{"formula": "AgPS3", "sg": "C2/m", "case": "neutral P vacancy, 30-atom cell", "xc": "MS2", "total spin moment per cell [μ_B]": 1, "maximum site-projected spin moment [μ_B]": 0.187}
{"formula": "WCrS2Se2", "sg": "P3m1", "case": "As_S defect (next to 3 Cr), under -2% of biaxial strain in the (0001) plane, 1 in 8", "xc": "DFT-LDA", "remark": "doubtful", "total spin moment per cell [μ_B]": 0.000, "maximum site-projected spin moment [μ_B]": 0.000}
{"formula": "HfZr2TiO8", "sg": "Cmm2", "case": "V_O[0] defect (site 2 of 4), 24-atom cell", "xc": "GGA-PBEsol", "remark": "doubtful: the moment doesn't fit the electron count, so bands are partly filled on this k-mesh", "total spin moment per cell [μ_B]": 0.501, "maximum site-projected spin moment [μ_B]": 0.160}
{"formula": "alpha-quartz silica", "case": "Ga_Si defect, 1 in 9", "xc": "GGA-PBEsol", "total spin moment per cell [μ_B]": 1, "maximum site-projected spin moment [μ_B]": 0.175}
{"formula": "CsRbO", "sg": "I-4m2", "case": "V_Rb[0] defect, under -0.5% of biaxial strain in the (001) plane, 24-atom cell", "xc": "GGA-PBEsol", "total spin moment per cell [μ_B]": 1, "maximum site-projected spin moment [μ_B]": 0.132}
{"formula": "MnV2O6", "sg": "C2/m", "case": "neutral O interstitial, 27-atom cell", "xc": "GGA-PBEsol", "total spin moment per cell [μ_B]": 15, "maximum site-projected spin moment [μ_B]": 3.664}
{"formula": "sulvanite-type copper tantalum sulfide", "case": "Mg_Cu defect, 1 in 12", "xc": "GGA-PBEsol", "remark": "doubtful", "total spin moment per cell [μ_B]": 0.410, "maximum site-projected spin moment [μ_B]": 0.056}
{"formula": "SnSi3O8", "sg": "Immm", "case": "V_Si[0] defect (site 1 of 2), 48-atom cell", "xc": "r²SCAN", "total spin moment per cell [μ_B]": 3.926, "maximum site-projected spin moment [μ_B]": 0.405}
{"formula": "Ge3Si3N8", "sg": "P-6", "case": "C_N defect (next to 3 Si), 1 in 16", "xc": "GGA-PBEsol", "remark": "doubtful", "total spin moment per cell [μ_B]": 0.999}
{"formula": "willemite-II Si3N4", "sg": "I-43d", "case": "neutral Si vacancy, 28-atom cell", "xc": "DFT-LDA", "total spin moment per cell [μ_B]": 4, "maximum site-projected spin moment [μ_B]": 0.427}
{"formula": "Fe3CoNi8", "sg": "Pmmm", "case": "Al_Ni defect (site 2 of 5), 12.5% Al", "xc": "GGA-PBEsol", "remark": "doubtful", "total spin moment per cell [μ_B]": 13.39}
{"formula": "TiO2", "sg": "I41/amd", "case": "In substituting for Ti, under +2.4% of biaxial strain in the (001) plane, 1 in 8", "xc": "PBEsol+U", "total spin moment per cell [μ_B]": 1, "maximum site-projected spin moment [μ_B]": 0.083}
{"formula": "Ge5SiN8", "sg": "Pm", "case": "neutral Ge vacancy (site 5 of 5), 28-atom cell", "xc": "GGA-PBEsol", "total spin moment per cell [μ_B]": 4}
{"formula": "Al2PAs", "sg": "P-4m2", "case": "V_P[0] defect (site 1 of 2), 24-atom cell", "xc": "PBE+D3", "remark": "doubtful", "total spin moment per cell [μ_B]": 0.334, "maximum site-projected spin moment [μ_B]": 0.029}
{"formula": "HZO", "sg": "C2/m", "case": "Sb_Zr defect, 25% Sb", "xc": "GGA-PBE", "total spin moment per cell [μ_B]": 1, "maximum site-projected spin moment [μ_B]": 0.149}
{"formula": "SrBiO2Cl", "sg": "Cmcm", "case": "Se_Cl defect, 25% Se", "xc": "r²SCAN", "total spin moment per cell [μ_B]": 1, "maximum site-projected spin moment [μ_B]": 0.429}
{"formula": "W4Se5Te3", "sg": "P3m1", "case": "Sb_Te defect (site 2 of 3), 1 in 9", "xc": "vdW-DF-cx", "remark": "doubtful", "total spin moment per cell [μ_B]": 0.001, "maximum site-projected spin moment [μ_B]": 0.000}
{"formula": "GaAl7P8", "sg": "R3m", "case": "V_P[0] defect (site 8 of 8), 48-atom cell", "xc": "DFT-LDA", "remark": "doubtful: the moment doesn't fit the electron count, so bands are partly filled on this k-mesh", "total spin moment per cell [μ_B]": 0.805, "maximum site-projected spin moment [μ_B]": 0.206}
{"formula": "InAlPAs", "sg": "R3m", "case": "Si_P defect (next to 1 Al and 3 In), 1 in 8", "xc": "GGA-PBE", "remark": "doubtful", "total spin moment per cell [μ_B]": 0.404, "maximum site-projected spin moment [μ_B]": 0.041}
{"formula": "Hf2TiVO8", "sg": "P1", "case": "v_Hf[0] defect (site 1 of 2), 36-atom cell", "xc": "GGA-PBEsol", "remark": "doubtful: it relaxed to a cell whose proportions differ from the given one's by over 8%", "total spin moment per cell [μ_B]": 1, "maximum site-projected spin moment [μ_B]": 0.567}
{"formula": "Ge2Si3", "sg": "R3m", "case": "Al_Si defect (site 5 of 6), 1 in 24", "xc": "DFT-LDA", "remark": "doubtful", "total spin moment per cell [μ_B]": 0.001, "maximum site-projected spin moment [μ_B]": 0.000}
{"formula": "HgCdS2", "sg": "Cm", "case": "V_Hg[0] defect (site 2 of 3), 36-atom cell", "xc": "GGA-PBEsol", "remark": "doubtful", "total spin moment per cell [μ_B]": 0.250, "maximum site-projected spin moment [μ_B]": 0.082}
{"formula": "zinc-blende aluminum phosphide", "case": "Zn_Al defect, 1 in 27", "xc": "HSE", "remark": "doubtful", "total spin moment per cell [μ_B]": 1}
{"formula": "carbon", "sg": "Fmmm", "case": "N_C defect, 1 in 48", "xc": "rVV10", "remark": "doubtful", "total spin moment per cell [μ_B]": 0.111, "maximum site-projected spin moment [μ_B]": 0.007}
{"formula": "KLiMnO2", "sg": "C2/m", "case": "V_Li[0] defect, 30-atom cell", "xc": "RPBE", "total spin moment per cell [μ_B]": 29, "maximum site-projected spin moment [μ_B]": 4.195}
{"formula": "CdHgAsI", "sg": "R3m", "case": "V_Hg[0] defect, 28-atom cell", "xc": "PBE0", "remark": "doubtful", "total spin moment per cell [μ_B]": 2.001}
{"formula": "Rb2BrI", "sg": "P4/mmm", "case": "H_i[0] defect, 32-atom cell", "xc": "DFT-LDA", "total spin moment per cell [μ_B]": 1, "maximum site-projected spin moment [μ_B]": 0.589}
{"formula": "Ga6P5As", "sg": "P3m1", "case": "neutral P vacancy (site 2 of 5), 36-atom cell", "xc": "MS2", "remark": "doubtful: the moment doesn't fit the electron count, so bands are partly filled on this k-mesh", "total spin moment per cell [μ_B]": 0.512, "maximum site-projected spin moment [μ_B]": 0.044}
{"formula": "Bi2Sb2S3Te3", "case": "Br_S defect (next to 3 Sb) in a sheet, 1 in 6", "xc": "PBE+D4", "remark": "doubtful", "total spin moment per cell [μ_B]": 0.326, "maximum site-projected spin moment [μ_B]": 0.060}
{"formula": "MgCd2Zn3O6", "sg": "P3m1", "case": "Ag substituting for Zn (site 2 of 3), 1 in 9", "xc": "rSCAN", "remark": "doubtful: the moment doesn't fit the electron count, so bands are partly filled on this k-mesh", "total spin moment per cell [μ_B]": 0.750, "maximum site-projected spin moment [μ_B]": 0.230}
{"formula": "InPS4", "sg": "I-4", "case": "Cd_In defect, 1 in 5", "xc": "PBE+D3(BJ)", "remark": "doubtful", "total spin moment per cell [μ_B]": 0.000, "maximum site-projected spin moment [μ_B]": 0.000}
{"formula": "lithium hexafluoroniobate", "sg": "R-3", "case": "Cu_i[0] defect, under -2% of biaxial strain in the (0001) plane ({111} on the underlying cubic axes), 32-atom cell", "xc": "GGA-PBEsol", "total spin moment per cell [μ_B]": 1, "maximum site-projected spin moment [μ_B]": 0.214}